{"formula": "Ge3WN4", "sg": "C2/c", "xc": "r²SCAN", "net spin moment [Bohr magnetons per atom]": 0.00}